First-principles data

F-covered Ir(111) (3.9 F atoms per nm² on the terrace), etch step *IrF4 + *F → IrF5(g) (the Ir is an adatom, and takes F from the terrace), A = 1.02 nm² per surface cell by r2SCAN+rVV10 (remark: not checked against measurements; the open-shell product is less sure) → reaction energy (to the separated products) 4.13 eV, desorption energy of the gaseous product 3.86 eV, desorption energy of the gaseous product (from its lowest adsorbed form found) 3.97 eV
reaction Al(N(CH3)2)(CH3)2* → Al(CH3)2* + N(CH3)2* on Mo(321) by optB88-vdW//rev-vdW-DF2 (remark: the same calculation in rev-vdW-DF2 missed its lab check) → activation barrier from the adsorbed reactant 0.12 eV, energy of the transition state relative to the gas-phase reactant -2.85 eV
the reaction Ta(CH3)3Cl2(g) + 5 AlI3(g) → Ta(s) + 3 Al(CH3)I2(g) + 2 AlClI2(g) + 5/2 I2(g) by rev-vdW-DF2 (remark: this method missed its lab check, putting depositions too far uphill) → electronic reaction energy 3.25 eV, reaction free energy with each gas at 1 bar (200 °C) 2.11 eV, reaction free energy with each gas at 1 bar (300 °C) 1.87 eV, reaction free energy with each gas at 1 bar (400 °C) 1.64 eV
the reaction Ru(C2H5)Cp(CO)2* → Ru(cyclo[CCHCHCHCH])(C2H5)(CO)2* + H* on Ru(0001) precovered with 3.8 NH per nm², 1.59 nm² cell by harmonic transition-state theory on optB88-vdW//rev-vdW-DF2 (remark: the same calculation in rev-vdW-DF2 missed its lab check on clean surfaces' barriers; the barrier may be too high, as the path starts above the reactants' lowest state; may be too fast, as any rise to the separated fragments isn't counted) → log10 of the forward rate constant in s⁻¹ (200 °C) 7.5, log10 of the forward rate constant in s⁻¹ (300 °C) 8.4, log10 of the forward rate constant in s⁻¹ (400 °C) 9.1, log10 of the reaction probability per collision from the gas (300 °C, if the layer doesn't block it) 0.0